{"formula": "CaPdPtGe2", "sg": "P4/nmm", "xc": "HSE06", "remark": "doubtful: it includes the strain energy of another functional's geometry", "E_form [eV/atom]": -0.85}
{"formula": "Hf3In4O12", "sg": "P1, No. 1", "xc": "WC", "remark": "doubtful: it includes the strain energy of another functional's geometry", "E_form [eV/atom]": -2.58}
{"formula": "Hf3Si2", "sg": "P4/mbm, No. 127", "case": "cobalt on the silicon site, site fraction 1/12", "xc": "HSE03", "mean density of states in a window of roughly ±0.4 eV centred on E_F [states/eV per atom]": 0.583}
{"formula": "Bi2BrO4Pr", "sg": "P4/mmm, No. 123", "case": "neutral oxygen self-interstitial, vs. pure elements, 32 atoms/cell", "xc": "SevenNet-l3i5 (machine-learned potential)", "ΔE_f [eV]": 1.21}
{"formula": "B19 AuTi", "sg": "Pmma, No. 51", "case": "hafnium on the titanium site, site fraction 1/16", "xc": "HSE06", "energy of substitution [eV]": -0.06}
{"formula": "I6KNa2Sc", "sg": "R3, No. 146", "xc": "N12", "calculated max. energy gap near E_F [eV]": 2.359, "calculated energy gap between occupied and unoccupied states [eV]": 2.359}
{"formula": "ErFe2Si2", "sg": "I4/mmm, No. 139", "xc": "HSE06", "mean density of states in a window of roughly ±0.4 eV centred on E_F [states/eV per atom]": 0.265, "spin polarization near E_F [%]": -9.91, "maximum site-projected spin moment [μB]": 2.992}
{"formula": "Cu2O4Zn", "sg": "R3m, No. 160", "case": "aluminum on the zinc site (6-fold site), site fraction 1/4", "xc": "SOGGA", "mean density of states in a window of roughly ±0.4 eV centred on E_F [states/eV per atom]": 0.777}
{"formula": "Hf4RhZn", "sg": "P4/mmm, No. 123", "case": "titanium on the hafnium site (13-fold site), site fraction 1/16", "xc": "r²SCAN", "lattice parameter a [Å]": 3.239, "length of lattice vector c [Å]": 10.79, "average distance from the dopant site to its 13 nearest neighbors [Å]": 3.028, "ΔV_atom/V_atom [%]": -1.042}
{"formula": "KFeF3", "sg": "Pm-3m", "case": "O substituting for F, 16.7% O", "xc": "HISS", "mean density of states in a window of roughly ±0.4 eV centred on E_F [states/eV per atom]": 0.201, "spin polarization near E_F [%]": -100, "total spin moment m_s of the cell [μB]": 9}
{"formula": "CuTiZr", "case": "(110)-oriented film, thickness ~9 Å, Au replacing the outermost Cu atoms", "xc": "v2-sregTM", "work function Φ [eV]": 4.10}
{"formula": "GeO6Si2", "sg": "C2, No. 5", "xc": "r²SCAN", "remark": "doubtful: two programs disagree under PBEsol", "Poisson's ratio (Hill)": 0.158}
{"formula": "IrPd3", "sg": "I4/mmm", "xc": "PET-MAD-S 1.6 (machine-learned potential)", "volume per atom [Å³/atom]": 14.6}
{"formula": "CoIr2Ni", "sg": "I4/mmm, No. 139", "case": "zinc on the cobalt site, doped with 20% zinc", "xc": "N12", "remark": "doubtful", "total spin moment m_s of the cell [μB]": 0.004}
{"formula": "Pd5SnGe", "sg": "P4/mmm", "xc": "r²SCAN", "mean density of states in a window of roughly ±0.4 eV centred on E_F [states/eV per atom]": 0.206}
{"formula": "cubic InP", "sg": "F-43m, No. 216", "case": "scandium on the indium site, site fraction 1/16", "xc": "LDA", "energy of substitution [eV]": -1.24}
{"formula": "CHfSiZr", "sg": "P4/mmm, No. 123", "xc": "r²SCAN", "lattice parameter a [Å]": 3.558, "length of lattice vector c [Å]": 5.077, "density [g cm⁻³]": 8.004, "mean distance to the closest neighbouring atom [Å]": 2.516, "separation of the closest pair of atoms [Å]": 2.516}
{"formula": "Au4TiZn3", "sg": "P4/mmm, No. 123", "case": "neutral vacancy on the titanium sublattice, 32-atom simulation cell", "xc": "HSE06", "mean density of states in a window of roughly ±0.4 eV centred on E_F [states/eV per atom]": 0.382}
{"formula": "Ti6In2O", "sg": "Fm-3m", "xc": "PBEsol", "volume per atom [Å³/atom]": 15.6}
{"formula": "NbW2MoB4", "sg": "Amm2", "xc": "MS-PBEl", "remark": "doubtful: the average over energy may be far from the value at the Fermi level itself, and can even change the other way", "mean density of states in a window of roughly ±0.4 eV centred on E_F [states/eV per atom]": 0.370}
{"formula": "PbPoMnO6", "sg": "P312", "case": "neutral Pb interstitial, 27-atom cell, from the pure elements", "xc": "TM", "remark": "doubtful: it includes the strain energy of another functional's geometry", "ΔE_f [eV]": -0.64}
{"formula": "CuTe2Zn", "sg": "P3m1, No. 156", "case": "(11-20) surface plane, film thickness 4.1 Å", "xc": "PBEsol+D3(BJ)", "remark": "doubtful: it includes the strain energy of another functional's geometry", "surface energy γ [J/m2]": 0.62}
{"formula": "AuSb", "sg": "R-3m", "case": "Bi substituting for Sb, 1 in 14", "xc": "HSE06", "remark": "doubtful: it includes the strain energy of another functional's geometry", "energy of substitution [eV]": 0.05}
{"formula": "O5STa2Zn", "sg": "Amm2, No. 38", "case": "closely spaced dopants", "xc": "DD-r2SCANH", "calculated max. energy gap near E_F [eV]": 2.779, "calculated energy gap between occupied and unoccupied states [eV]": 2.779}